crystal; theory; result
Cu(100)/BaS3(100) interface, fit 3; r²SCAN+rVV10; "minimum distance across the interface d_min 2.21 Å; interface dipole potential 0.133 eV"
hexagonal Co(0001)/InP(110) interface; r²SCAN+rVV10; "minimum distance across the interface d_min 2.28 Å; interface dipole potential 0.868 eV"
PtSi(011)/BaZnO2(10-10) interface; r²SCAN+rVV10; "minimum distance across the interface d_min 1.65 Å; interface dipole potential 2.99 eV"
Ir(111)/Al2TiO5(010) interface; r²SCAN+rVV10; "minimum distance across the interface d_min 2.03 Å; interface dipole potential 0.0668 eV"
Pt(111)/ThSiO4(100) interface; r²SCAN+rVV10; "minimum distance across the interface d_min 2.06 Å; interface dipole potential 0.774 eV"
TaNi3(001)/ThOTe(001) interface; r²SCAN+rVV10; "minimum distance across the interface d_min 2.40 Å; interface dipole potential 0.164 eV"
PrHg(100)/NaMgAs(001) interface; r²SCAN+rVV10; "minimum distance across the interface d_min 3.03 Å; interface dipole potential 1.63 eV"
BaNb7O9(001)/PdP2O6(010) interface; r²SCAN+rVV10; minimum distance across the interface d_min 2.76 Å
TiAl3(112)/c-BN(110) interface; r²SCAN+rVV10; "minimum distance across the interface d_min 1.95 Å; interface dipole potential -0.771 eV"
hexagonal C(0001)/rhombohedral MoS2(0001) interface; r²SCAN+rVV10; "minimum distance across the interface d_min 3.38 Å; interface dipole potential -0.537 eV"
P6/mmm CoSn(10-10) on Pca21 Bi2MoO6(110); r²SCAN+rVV10; "minimum distance across the interface d_min 1.86 Å; interface dipole potential -0.0399 eV"
YZn(110)/SrCO3(101) interface; r²SCAN+rVV10; "minimum distance across the interface d_min 2.44 Å; interface dipole potential 2.04 eV"